DFT results

| Crystal | Space group | System | Theory | Remark | Result |
|---|---|---|---|---|---|
| w-CoO(0001) with a bridging OH density of 5.7 × 10¹⁴ cm⁻² (Co native oxide model) | - | reaction C5H7O2* + H2 → Hacac + H* at a full inhibitor layer of acetylacetone (enol) (bound by Hacac + OH* → C5H7O2* + H2O; 2.8 per nm²), 1.40 nm² supercell | optB88-vdW//r2SCAN+rVV10 | r2SCAN+rVV10 missed its lab check on layers' densities and losses; a higher saddle may lie on the way; this method nearly closes the oxide's gap | activation barrier (from the adsorbed state) 1.30 eV; transition-state energy (relative to the separated reactants) 1.16 eV |
| Ti2P | P-62m | - | rev-vdW-DF2 | not checked against measurements | formation energy (from solid Ti and black phosphorus) -1.10 eV per atom |
| fragmentation of surface-bound CH2NC into CH2 and CN adsorbates on NiSi(010) (Ni and Si in the terminating layer, unit cell edges b < a < c) | - | - | harmonic transition-state theory on rev-vdW-DF2 | this method missed its lab check on barriers | log10 of the forward rate constant in s⁻¹ (200 °C) 2.7; log10 of the forward rate constant in s⁻¹ (300 °C) 4.7; log10 of the forward rate constant in s⁻¹ (400 °C) 6.1; log10 of the backward rate constant in s⁻¹ (300 °C, per site at unit coverages) -0.3 |
| 5-layer stack of WS2 in AbA BaB AcA CaC AcA stacking | - | site letters run upward through the stack, cations lowercase and anions uppercase | HSE06-D3(BJ) on r2SCAN+rVV10 geometries | not checked against measurements | electrostatic potential step (vacuum above minus below) -50.0 mV; out-of-plane 2D polarization (positive upward) -0.443 pC/m |
| shorted FeCAP made of (001)-oriented Pca21 Hf0.5Zr0.5O2 and (111)-oriented, titanium-terminated TiN electrodes | - | cation-ordered alloy, 8 cation planes thick, rocksalt TiN coherently strained to the film, sharp interfaces, no domain walls, P with respect to cubic fluorite, oxygen excess of 1/6 per outermost cation at the upper interface, P away from that interface | LDA on r2SCAN+rVV10 geometries | not checked against measurements; the film became distorted at an interface; the reference film became distorted at an interface | shift of the top interface's electron barrier from the stoichiometric interface's -0.05 eV |
| the gas-phase dissociative ionization e⁻ + (SiMe2O)3 → C6H17O3Si3 (SMILES [CH2][Si]1(C)O[Si](C)(C)O[Si](C)(C)O1) + H⁺ + 2 e⁻ | - | parent molecule: hexamethylcyclotrisiloxane | r2SCAN-D4//ωB97X-D3(BJ) | not checked against measurements | thermochemical threshold energy at 0 K 17.75 eV |
| diamond cubic elemental silicon | Fd-3m | complex formed by substitutional germanium and an interstitial nitrogen atom (Ge_{Si}–N_{i}), charge +1, atom: N with 3 Si at 1.70 to 1.78 Å, part of the defect | PBEsol ΔSCF on r2SCAN geometries | such values missed their lab check; one k-point can split like atoms by about 0.3 eV | core-level N 1s binding-energy shift (relative to N on Si's site at charge -1) 0.50 eV |
| gas-phase EI fragmentation pathway MoHF5 + e⁻ → MoF5 + H⁺ + 2e⁻ | - | - | r2SCAN-D4//ωB97X-D3(BJ) | not checked against measurements | thermochemical threshold energy at 0 K 15.00 eV |
| isolated neutral Mg–Si diatomic system | - | for the lowest-energy unrestricted determinant found | scalar-relativistic MP2 | unlike r2SCAN's | net number of unpaired spins (0.15 Å apart) 0.00 |
| beta-trisilicon tetranitride | - | nitrogen-site phosphorus (PN), charge -1, spin 1/2, on the N site with 3 Si at a mean 1.74 Å, about C1 symmetry, nucleus: Si with 4 N at 1.72 to 1.80 Å and 1 Si at 2.45 Å, 2.45 Å from the atom with the most spin | r2SCAN on HSE06 geometries | this charge is never the stable one; the isotropic part lacks core polarization | isotropic ²⁹Si hyperfine coupling a -42.7 MHz; axial ²⁹Si hyperfine coupling b (A∥ = a + 2b) -17.5 MHz |
| BN (boron nitride) | F-43m | non-dissociated 60° dislocation, b = 1/2⟨110⟩, line direction ⟨110⟩, slip plane (111), lowest-energy core found, periodic dislocation dipole, core separation 12 Å | HSE06 on r2SCAN geometries | not checked against measurements | line energy (core and elastic parts, mean of the B and N cores) 3.661 eV/Å |
| RuSi (ruthenium monosilicide) | Pm-3m | (111)-oriented surface, outer planes as cut: Ru/Si/Ru/Si at depths of 0.0/0.8/1.7/2.5 Å | r2SCAN+rVV10//rev-vdW-DF2 | not checked against measurements | work function 4.54 eV |
| amorphous SiO2 with 4.1 OH per nm² | - | reaction O-H* + Ru(C6H6)(chd) → O-Ru(C6H6)(chd·H)* (Ru(C6H6)(chd) = (benzene)(1,3-cyclohexadiene)ruthenium) at a full inhibitor layer of bis(dimethylamino)dimethylsilane (bound by SiMe2(NMe2)2 + H* → SiC4H12N* + C2H7N; 2.1 per nm²), 1.45 nm² cell | r2SCAN+rVV10 | not checked against measurements; one patch of a glass that a learned potential made; the slab has a lower form | transition-state energy (relative to the separated reactants) 1.52 eV; activation barrier (from the adsorbed state) 2.29 eV; shift of the transition-state energy by the inhibitor (inhibited less uninhibited surface, each at its best site) 1.85 eV; reaction energy (from the separated reactants to the adsorbed products) 0.64 eV |
| gas-phase reaction InMe2(NHMe) → InMe2 + NHMe | - | - | a collision-limit estimate on CCSD(T)//PBE0-D3(BJ) | not checked against measurements | log10 of an upper bound on the high-pressure rate constant in s⁻¹ (200 °C) -13.3; log10 of an upper bound on the high-pressure rate constant in s⁻¹ (300 °C) -7.7; log10 of an upper bound on the high-pressure rate constant in s⁻¹ (400 °C) -3.8 |
| w-aluminium nitride | - | nitrogen-site selenium (SeN), ground-state configuration in each charge state | hybrid DFT (HSE06) | not checked against measurements | transition level above the valence band top at a hydrostatic volume change of -1.5% (+1/0) 5.243 eV; transition level above the valence band top at a hydrostatic volume change of +1.5% (+1/0) 5.147 eV; transition level above the valence band top at -2% biaxial strain in the (001) plane (+1/0) 5.361 eV; transition level above the valence band top at +2% biaxial strain in the (001) plane (+1/0) 4.995 eV; transition level above the valence band top at -1% strain under uniaxial stress along [100] in the most favourable orientation (+1/0) 5.221 eV; transition level above the valence band top at +1% strain under uniaxial stress along [100] in the most favourable orientation (+1/0) 5.154 eV |
| amorphous HfO2 sandwiched between TaN(001) electrodes | - | Ta atom (bonded to 1 O at 2.15 Å and 5 N at 2.17 to 2.26 Å; in the electrode's outer plane) in a stack | DFT (r2SCAN) | one small model of the interface | Bader charge of Ta (ground state) 1.97 e |
| isolated neutral Nb–La diatomic system | - | lowest state found, head-on (180° c.m. scattering), c.m. energies | scalar-relativistic LDA | not checked against measurements | distance of closest approach (at 1 eV) 1.786 Å; distance of closest approach (at 3 eV) 1.738 Å; distance of closest approach (at 10 eV) 1.628 Å; distance of closest approach (at 30 eV) 1.457 Å; distance of closest approach (at 100 eV) 1.211 Å; distance of closest approach (at 300 eV) 0.962 Å |
| GaEt3 adsorbed on hydroxylated wurtzite ZnO(10-10), with 3.0 terminal OH, 3.0 bridging OH and 3.0 H2O per nm² | - | adsorbed as the whole molecule, 0.75 per square nanometre | HSE06-D3//r2SCAN+rVV10 | not checked against measurements | adsorption energy (negative if bound) -1.18 eV |
| N_O in a-In2O3 | - | in place of an O atom that had three In neighbors at 2.09, 2.14 and 2.17 Å, Fermi level at the bottom of the conduction band, with 1/2 N2 and 1/2 O2 as references | HSE06 (relaxed in HSE06) | a learned potential made the glass; not checked against measurements, and a related check on crystals missed; one site in one model | formation energy (charge +1) 4.17 eV; formation energy (charge 0) 4.38 eV |
| gas-phase dissociative ionization e⁻ + RuMeF2 → RuF2 + CH3⁺ + 2 e⁻ | - | - | B2GP-PLYP-D3(BJ)//ωB97X-D3(BJ) | not checked against measurements | thermochemical threshold energy at 0 K 11.74 eV |
| Si2ON2 | Cmc21 | interstitial B | DD-RSH-CAM | a lower state may be missing; this method missed its lab check | highest stable charge 3 e |
| hydroxyl-terminated α-Al2O3(0001) at a bridging OH coverage of 15.3 nm⁻² | - | C atom (in C4H10AlO; bonded to 3 H and C; one of 2 alike) of the adsorbed product of the step O-H* + AlMe2(OiPr) → O-AlMe(OiPr)* + CH4, θ = 0.73 nm⁻² | PBEsol ΔSCF on r2SCAN+rVV10 geometries | its lab check passed, but had no case like this; the product may have lower forms | core-level C 1s binding energy (from the vacuum level of the adsorbate-free surface, calibrated to one measured line) 289.00 eV |
| Ru6 cluster adsorbed on the bare theta-TaN(0001) surface with Ta termination | - | adsorption only, no surface reaction | r2SCAN+rVV10 | this method missed its lab check; the program warned about an electronic state; the slab's magnetism may be an artefact | energy of the heaped or upright form less the flat-lying form 3.41 eV |
| gaseous Hf(NEt2) | - | name: (diethylamido)hafnium | binary-encounter-Bethe (BEB) theory on Hartree-Fock orbitals with an ωB97M-V threshold | not checked against measurements; Hartree-Fock's electronic state may differ from DFT's | total electron-impact ionization cross section at 8 eV 1.33 Å²; total electron-impact ionization cross section at 10 eV 2.87 Å²; total electron-impact ionization cross section at 12 eV 4.26 Å²; total electron-impact ionization cross section at 15 eV 6.29 Å²; total electron-impact ionization cross section at 20 eV 10.1 Å²; total electron-impact ionization cross section at 30 eV 15.1 Å² |
| amorphous In-Ga-Zn-O (In:Ga:Zn = 1:1:2) | - | O atom (bonded to 4 Zn; 2.58 Å from the defect) at an O vacancy holding two H (charge 0; as two H on metals; the missing O was bonded to 2 In and 2 Zn; nearest metals Zn at 2.1 Å, Zn at 2.2 Å, In at 2.2 Å, In at 2.5 Å and Zn at 3.5 Å) | HSE06 on r2SCAN geometries | such values missed their lab check; a learned potential made the glass | quadrupole coupling C_Q of ¹⁷O -2.60 MHz |
| Al3Ti (titanium trialuminide) | I4/mmm | titanium-site tungsten (WTi), Al3Ti-type structure | RPBE | not checked against measurements | formation energy relative to that of W's most stable site (extreme Al-rich limit, where a native defect costs no energy) 0.00 eV; formation energy relative to that of W's most stable site (extreme Ti-rich limit, where a native defect costs no energy) 0.00 eV; formation energy relative to that of W's most stable site (chemical potentials midway between their two extremes) 0.00 eV |
| [Fe(C3H4N2)(H2O)5]3+ (solvent: water) | - | octahedral, sextet, ligand bound by 1 ring N, protonated at ring N; ligand, in any protonation state: imidazole | ωB97M-V/SMD//B3LYP-D4 with no outer waters | - | intrinsic atomic orbital charge on Fe 1.99 e; intrinsic atomic orbital charge on the imidazole ligand 0.25 e; mean intrinsic atomic orbital charge per water ligand 0.15 e; intrinsic atomic orbital charge on the most positive H 0.457 e; spin population on Fe 4.40 |
| reaction 3 Al(N(CH3)2)3(g) + Ni(CH2CHCH2)Cp(g) → NiAl3(s) + 17/5 CpH(g) + 9 HCN(g) + 173/10 H2(g) | - | - | RPBE//rev-vdW-DF2 | this method missed its lab check, putting depositions too far uphill | electronic reaction energy 19.32 eV; reaction free energy with each gas at 1 bar (200 °C) -1.80 eV; reaction free energy with each gas at 1 bar (300 °C) -5.30 eV; reaction free energy with each gas at 1 bar (400 °C) -8.82 eV |
| B3 aluminum monophosphide | - | aluminum-site zinc (ZnAl), q = -1 | HSE06 (partly with r2SCAN force constants) + T-matrix | not checked against measurements; the defect's scattering is probably a little low; a weak resonance can come from the cell's size | resonant phonon-scattering frequency 2.9 THz |
| gas-phase dissociation GeMe3(NC4H8)⁺ → GeMe3⁺ + NC4H8 | - | ligand: pyrrolidino | ωB97M-V//ωB97X-D3(BJ) | not checked against measurements | dissociation energy at 0 K 2.47 eV |
| gas-phase reaction Si(CH3)3(N(CH3)2) + Si(OH)2(OSiH3)2 → Si(CH3)3(OSi(OH)(OSiH3)2) + HN(CH3)2 | - | second reactant: a molecular model of a geminal silanol; surface modeled: silica | transition-state theory with Eckart tunneling on ωB97M-V//ωB97X-D3(BJ) | not checked against measurements | log10 of the reaction probability per collision (100 °C, high-pressure limit) -11.6; log10 of the reaction probability per collision (200 °C, high-pressure limit) -11.0; log10 of the reaction probability per collision (300 °C, high-pressure limit) -10.5; log10 of the reaction probability per collision (400 °C, high-pressure limit) -10.2 |
| the reaction SiClCH3* → CH3* + SiCl* on Ir(111) | - | - | optB88-vdW//rev-vdW-DF2 | the same calculation in rev-vdW-DF2 missed its lab check | activation barrier from the adsorbed reactant 0.68 eV |